Q: What does SCAN+rVV10 give for PdSnS in P213 (remark: doubtful: the gap is so narrow that the bands may be inverted)?
A: The mean electron mass is 1.21 m_e.

Q: What does GGA-PBEsol give for Al2In3P5 in #12?
A: The density of states within about 0.4 eV of the Fermi level is 0.427 states/eV per atom.

Q: What does HSE give for the Br5Fr2NbSe(100) surface in #107 (thickness t = 3.8 Å)?
A: The ionization energy is 6.6 eV.

Q: What does GGA-PBEsol give for the (110) surface of VPd in P4/mmm (7.5 Å film)?
A: The density of states within about 0.2 eV of the Fermi level is 1.313 states/eV per atom, the spin polarisation near the Fermi level is 3.07 % and the largest spin moment on one atom is 1.428 μB.

Task: estimate the DFT-LDA result for the Cr8N(100) surface in #136 (thickness t = 4.1 Å).
Answer: density of states within about 0.2 eV of the Fermi level 1.132 states/eV per atom

Task: estimate the r²SCAN result for Ge on the Bi site (Ge_{Bi}) in BiO6VZn2 in #2 (1 of 4 replaced).
Answer: net spin moment of the cell 1 μB and largest spin moment on one atom 0.165 μB

Task: estimate the BLYP result for the CrW(001) surface in #129 (thickness t = 6.0 Å).
Answer: work function 3.3 eV

Task: estimate the GGA-PBEsol result for the Au2ORb4(010) surface in #12 (thickness t = 4.3 Å).
Answer: electron affinity 1.0 eV

Task: estimate the DFT-LDA result for a neutral Cu-on-Al antisite (site 1 of 3) in TiCu6Al6 in C2/m (26-atom cell, from the pure elements) (remark: doubtful: it includes the strain energy of another functional's geometry).
Answer: defect formation energy 0.8 eV

Q: What does r²SCAN give for Fe3Ge3Mn2 in #166 (remark: doubtful)?
A: The highest zone-centre vibration of the computed cell is 282.5 cm⁻¹, the orbital moment of the most magnetic element is 0.020 μB and the energy of mixing from Mn5Ge3 and Fe5Ge3 in the Im-3m structure is 23.62 meV/atom.

Task: estimate the r²SCAN result for a neutral Zn vacancy (site 1 of 3) in CdZnSe2 in C2 (36-atom cell, from the pure elements).
Answer: defect formation energy 3.7 eV

Q: What does GGA-PBEsol give for CaLa in #129 (remark: doubtful)?
A: The mean Fermi velocity is 2.807 10⁵ m/s.

Q: What does GGA-PBEsol give for a neutral Y-on-Rh antisite in Y2Rh3Au in R-3m (24-atom cell)?
A: The density of states within about 0.4 eV of the Fermi level is 0.774 states/eV per atom.

Task: estimate the GGA-PBEsol result for the As2Nb(100) surface in #12 (thickness t = 16.3 Å).
Answer: surface energy 1.7 J/m2

Q: What does r²SCAN give for a neutral Se vacancy (V_{Se}) (site 1 of 4) in MoSe4Ta2Te2 in #156 (36-atom supercell) (remark: doubtful: the cells may differ in a second way, such as a distortion that only some of them made, so their differences needn't come from the stated change)?
A: The density of states within about 0.4 eV of the Fermi level is 0.405 states/eV per atom.

Q: What does r²SCAN give for Pb on the Mg site (Pb_{Mg}) in Ba2MgSr in #123 (1 of 8 replaced)?
A: The density of states within about 0.4 eV of the Fermi level is 1.156 states/eV per atom.